| Crystal | Symmetry | Case | measured | Method | Remark | Result |
|---|---|---|---|---|---|---|
| AlHg (102) surface | P4/nmm | slab: large | - | r2SCAN meta-GGA | - | adsorption energy of Cl by r2SCAN -1.38 eV |
| Al<sub>8</sub>CO<sub>4</sub>N<sub>4</sub> | P3 | - | - | r2SCAN meta-GGA | - | net moment 0.00 μB per atom |
| Sc<sub>2</sub>GdCs<sub>3</sub>O<sub>6</sub> | P6<sub>3</sub>/mcm | - | - | r2SCANh | - | volume 17.0 Å³ per atom |
| Ni18SiSb17 | Cm | (001) surface | - | RPBE | - | adsorption energy of S by RPBE -1.63 eV |
| BaVP<sub>2</sub>O<sub>8</sub> | C2/m | - | - | r2SCAN+U | - | energy of formation -2.81 eV per atom |
| Cu<sub>5</sub>Pt<sub>4</sub> | I4/mmm | - | - | r2SCAN meta-GGA | - | energy of formation -0.10 eV per atom |
| Bi<sub>2</sub>Sr<sub>2</sub>O<sub>2</sub>S<sub>3</sub> | C2/m | - | - | r2SCAN meta-GGA | - | bulk modulus 49 GPa |
| Sn<sub>2</sub>CdMgAs<sub>4</sub> | I-4 | H in an interstitial position (H<sub>i</sub>) | - | r2SCAN+rVV10, against HSE06's band edges | - | formation energy of interstitial H⁺ at the valence-band top 0.87 eV |
| MgYSiO<sub>4</sub>F | C2/c | - | - | r2SCAN meta-GGA | - | energy of formation -3.51 eV per atom |
| Sc9Sn2N8 | P-3m1 | - | - | r2SCAN+rVV10 | - | net moment 0.00 μB per atom |
| CrGa<sub>2</sub>La<sub>3</sub>O<sub>9</sub> | C2 | - | - | r2SCAN meta-GGA | - | volume 11.8 Å³ per atom |
| AlAuTe<sub>2</sub> (110) surface | I-42d | slab: large | - | the study of adsorption in HSE06+D4 (starting from r2SCAN+rVV10's structures) | - | adsorption energy of CO by HSE06+D4 -0.38 eV |
| Ti<sub>8</sub>Ge<sub>15</sub>WO<sub>48</sub> | P1 | - | - | HSE06 hybrid DFT | - | net moment 0.03 μB per atom |
| trizirconium tetranitride (Zr<sub>3</sub>N<sub>4</sub>) | C2/c | - | Zr3N4 (phase not stated): density = 5.9 g/cm³ | r2SCAN meta-GGA | - | density 5.75 g/cm³; energy above competing phases 62 meV/atom; cohesive energy 6.92 eV/atom |
| Zr<sub>3</sub>O<sub>2</sub> | P-3m1 | - | - | r2SCAN meta-GGA | - | energy of formation -2.09 eV per atom |
| Rb3Ho2I9 | P63/m | (10-10) surface | - | DD-RSH-CAM, as a correction to r2SCAN+rVV10 | 4f levels left out | ionisation energy by DD-RSH-CAM 7.07 eV; electron affinity by DD-RSH-CAM 1.38 eV |